Q: What does TASK on r²SCAN geometries give for F-43m ZnTe with [Cl_Te] = 1.1×10²¹ cm⁻³ (6.25% of Te sites) (neutral dopant repeated periodically, cell clamped at the dopant-free r2SCAN+rVV10 lattice, SO coupling ignored) (remark: the same calculation in HSE06 missed its lab check)?
A: The shift of the absorption onset to higher energy on filling the rigid bands of the undoped host with as many electrons is 0.683 eV, the rigid-band electron optical effective mass of the undoped host at equal carrier density is 0.304 mₑ and the bare plasma energy for the same number of electrons in the rigid bands of the undoped host is 2.25 eV.